Calculated properties

- Cs2SiSe2S (C2/m): r2SCAN+rVV10 valence-band separation Ev1 − Ev2 0.00 eV
- Cu2C3N3H3I2 (Cmc21): r²SCAN valence-band separation Ev1 − Ev2 0.01 eV
- Rb4GaBr5 (I4): r2SCAN+rVV10 valence-band separation Ev1 − Ev2 1.19 eV
- Li3CaCuN2 (Imma): r²SCAN valence-band separation Ev1 − Ev2 0.02 eV
- Cs3Mg2Cl7 (I4/mmm): r2SCAN+rVV10 valence-band separation Ev1 − Ev2 0.00 eV
- SnBa3S5 (I4/mcm): r2SCAN+rVV10 valence-band separation Ev1 − Ev2 0.16 eV
- CdOHCl (P63mc): r2SCAN+rVV10 valence-band separation Ev1 − Ev2 0.00 eV
- GaCsCl3 (P-1): r2SCAN+rVV10 valence-band separation Ev1 − Ev2 0.96 eV
- C5H9N2NaO6 (P-1): r2SCAN+rVV10 valence-band separation Ev1 − Ev2 0.25 eV
- NH4CsF2 (Pnma): r²SCAN valence-band separation Ev1 − Ev2 0.00 eV
- K2C5O9N8 (P-1): r²SCAN valence-band separation Ev1 − Ev2 0.07 eV
- SnAuCsSe3 (C2/m): r2SCAN+rVV10 valence-band separation Ev1 − Ev2 0.04 eV